Simulation summary

At the ωB97X-D3(BJ) level, the protonolysis reaction GeH3I(g) + HI(g) → GeH2I2(g) + H2(g) shows a length of the newly formed Ge–I bond in the first product of 2.48 Å, a Mayer bond order of the first product's new germanium–iodine bond of 1.06, a Hirshfeld charge of Ge in the first product of 0.26 e, a new H-H bond length (product 2) of 0.76 Å and a H–H Mayer bond order (newly formed bond, second product) of 1.00.